DFT results

At the LAK level, PbSiPSb (R3m) (remark: doubtful: it includes the strain energy of another functional's geometry) shows a ΔH_f of 0.02 eV/atom.

According to PBE, MgZnO2 (P3m1) (remark: doubtful: it includes the strain energy of another functional's geometry) has a ΔH_f of -1.99 eV/atom.

At the PBE+U level, Ni2TeSe2O8 (C2/c) shows a ΔH_f of -1.33 eV/atom.

According to r2SCAN, Ta2O5 (ditantalum pentoxide) (Pbam) (remark: doubtful: it includes the strain energy of another functional's geometry) has a ΔH_f of -3.00 eV/atom. Experimentally, Ta2O5 (phase not stated) has a formation enthalpy of -2090 kJ/mol (298 K).

According to PET-OMAD-S (machine-learned potential), Hf2Zr2CN3 (Imm2) has a ΔH_f of -1.76 eV/atom.

At the PBE level, TaNb2WCo8 (R3m) (in the ferromagnetic phase) shows a ΔH_f of -0.13 eV/atom.

According to PBE, CaTa2O6 (P42/mnm) (remark: doubtful: it includes the strain energy of another functional's geometry) has a ΔH_f of -3.03 eV/atom.

According to MACE-MPA-0+D3(BJ) (machine-learned potential), HgZnO2 (P3m1) has a ΔH_f of -0.91 eV/atom.

According to MACE-MPA-0 (machine-learned potential), CoCd (P-6m2) has a ΔH_f of 0.42 eV/atom.

According to r2SCAN+rVV10, ZrTiSi2 (Pmmm) (remark: doubtful: it includes the strain energy of another functional's geometry) has a ΔH_f of -0.53 eV/atom.

At the PET-OMat-S (machine-learned potential) level, Cu3Bi (Fm-3m) shows a ΔH_f of 0.29 eV/atom.

At the PBEsol level, EuAu3 (Fm-3m) shows a ΔH_f of -0.53 eV/atom.